Simulation summary

- Rb<sub>2</sub>SrBe<sub>2</sub>H<sub>8</sub> (space group R-3m, No. 166): r2SCAN+rVV10 mean Bader basin volume (Rb) 24.5 Å³, mean Bader basin volume (Sr) 19.4 Å³, mean Bader basin volume (Be) 2.2 Å³, mean Bader basin volume (H) 12.5 Å³
- Sr<sub>3</sub>PdBi<sub>3</sub> (space group C2/m, No. 12): r2SCAN+rVV10 mean Bader basin volume (Sr) 21.4 Å³, mean Bader basin volume (Pd) 27.0 Å³, mean Bader basin volume (Bi) 44.3 Å³
- Cs<sub>4</sub>HCl<sub>2</sub>F (space group P2/m, No. 10): r2SCAN+rVV10 mean Bader basin volume (Cs) 39.0 Å³, mean Bader basin volume (H) 19.5 Å³, mean Bader basin volume (Cl) 38.1 Å³, mean Bader basin volume (F) 19.4 Å³
- HfFe<sub>2</sub>P<sub>2</sub> (space group I4/mmm, No. 139): DFT-r2SCAN mean Bader basin volume (Hf) 12.7 Å³, mean Bader basin volume (Fe) 10.4 Å³, mean Bader basin volume (P) 14.3 Å³
- C<sub>9</sub>H<sub>7</sub>NO<sub>2</sub> (space group P2<sub>1</sub>, No. 4): r2SCAN+rVV10 mean Bader basin volume (C) 9.4 Å³, mean Bader basin volume (H) 6.1 Å³, mean Bader basin volume (O) 18.4 Å³, mean Bader basin volume (N) 11.2 Å³
- Ra2GaHP4O14 (space group P-1): DFT-r2SCAN mean Bader basin volume (Ra) 28.2 Å³, mean Bader basin volume (Ga) 6.7 Å³, mean Bader basin volume (H) 1.1 Å³, mean Bader basin volume (P) 2.8 Å³, mean Bader basin volume (O) 15.3 Å³
- K<sub>2</sub>Sc<sub>2</sub>HfSe<sub>6</sub> (space group C2/m, No. 12): r2SCAN+rVV10 mean Bader basin volume (K) 21.7 Å³, mean Bader basin volume (Sc) 10.7 Å³, mean Bader basin volume (Hf) 13.2 Å³, mean Bader basin volume (Se) 36.2 Å³
- TlSc<sub>2</sub>F<sub>7</sub> (space group Cmmm, No. 65): DFT-r2SCAN mean Bader basin volume (Tl) 28.3 Å³, mean Bader basin volume (Sc) 8.0 Å³, mean Bader basin volume (F) 14.1 Å³
- HfZrCoAs (space group P2<sub>1</sub>/m, No. 11): DFT-r2SCAN mean Bader basin volume (Hf) 14.6 Å³, mean Bader basin volume (Zr) 14.7 Å³, mean Bader basin volume (Co) 18.1 Å³, mean Bader basin volume (As) 22.1 Å³
- Ba2CuAl7 (space group P-4m2): DFT-r2SCAN mean Bader basin volume (Ba) 26.5 Å³, mean Bader basin volume (Cu) 22.3 Å³, mean Bader basin volume (Al) 22.1 Å³
- HfPd<sub>6</sub>Zn<sub>5</sub> (space group Cmmm, No. 65): DFT-r2SCAN mean Bader basin volume (Hf) 12.4 Å³, mean Bader basin volume (Pd) 17.3 Å³, mean Bader basin volume (Zn) 11.8 Å³
- Y<sub>2</sub>Zn<sub>6</sub>Al (space group C2/m, No. 12): DFT-r2SCAN mean Bader basin volume (Y) 16.4 Å³, mean Bader basin volume (Zn) 18.7 Å³, mean Bader basin volume (Al) 15.2 Å³
- K<sub>2</sub>Pt(CN)<sub>4</sub> (space group Pccn, No. 56): DFT-r2SCAN mean Bader basin volume (K) 21.3 Å³, mean Bader basin volume (Pt) 20.6 Å³, mean Bader basin volume (C) 11.5 Å³, mean Bader basin volume (N) 23.6 Å³
- MgGa<sub>2</sub>Cl<sub>8</sub> (space group C2/c, No. 15): r2SCAN+rVV10 mean Bader basin volume (Mg) 5.5 Å³, mean Bader basin volume (Ga) 10.9 Å³, mean Bader basin volume (Cl) 31.3 Å³
- Tl<sub>2</sub>CdBr<sub>3</sub>F (space group Immm, No. 71): r2SCAN+rVV10 mean Bader basin volume (Tl) 31.9 Å³, mean Bader basin volume (Cd) 15.3 Å³, mean Bader basin volume (Br) 35.3 Å³, mean Bader basin volume (F) 16.0 Å³
- Ba<sub>3</sub>CuIn<sub>2</sub> (space group C2/c, No. 15): DFT-r2SCAN mean Bader basin volume (Ba) 35.3 Å³, mean Bader basin volume (Cu) 33.2 Å³, mean Bader basin volume (In) 45.5 Å³
- CaIn<sub>2</sub>P<sub>2</sub> (space group P6<sub>3</sub>/mmc, No. 194): DFT-r2SCAN mean Bader basin volume (Ca) 13.8 Å³, mean Bader basin volume (In) 24.8 Å³, mean Bader basin volume (P) 30.3 Å³
- KNaBa<sub>2</sub>(BO<sub>3</sub>)<sub>2</sub> (space group C2/m, No. 12): DFT-r2SCAN mean Bader basin volume (K) 17.1 Å³, mean Bader basin volume (Na) 8.2 Å³, mean Bader basin volume (Ba) 23.8 Å³, mean Bader basin volume (B) 1.8 Å³, mean Bader basin volume (O) 16.3 Å³
- BaTb2S4 (space group Pnma): r2SCAN+rVV10 mean Bader basin volume (Ba) 25.7 Å³, mean Bader basin volume (Tb) 16.2 Å³, mean Bader basin volume (S) 30.3 Å³
- Ba<sub>2</sub>CuMgSb<sub>2</sub>F<sub>14</sub> (space group P-1, No. 2): r2SCAN+U mean Bader basin volume (Ba) 24.7 Å³, mean Bader basin volume (Cu) 9.7 Å³, mean Bader basin volume (Mg) 4.9 Å³, mean Bader basin volume (Sb) 16.1 Å³, mean Bader basin volume (F) 14.8 Å³
- chalcopyrite BeSnAs<sub>2</sub>: DFT-r2SCAN mean Bader basin volume (Be) 2.7 Å³, mean Bader basin volume (Sn) 23.9 Å³, mean Bader basin volume (As) 31.2 Å³
- V<sub>4</sub>Rh<sub>5</sub>Cu (space group P4/mmm, No. 123): DFT-r2SCAN mean Bader basin volume (V) 9.7 Å³, mean Bader basin volume (Rh) 16.8 Å³, mean Bader basin volume (Cu) 11.2 Å³
- Ba<sub>4</sub>InSbO<sub>8</sub> (space group Cmmm, No. 65): DFT-r2SCAN mean Bader basin volume (Ba) 23.9 Å³, mean Bader basin volume (In) 11.2 Å³, mean Bader basin volume (Sb) 8.8 Å³, mean Bader basin volume (O) 14.6 Å³
- KCaGeCl<sub>5</sub> (space group C2/c, No. 15): r2SCAN+rVV10 mean Bader basin volume (K) 21.3 Å³, mean Bader basin volume (Ca) 13.3 Å³, mean Bader basin volume (Ge) 18.8 Å³, mean Bader basin volume (Cl) 33.7 Å³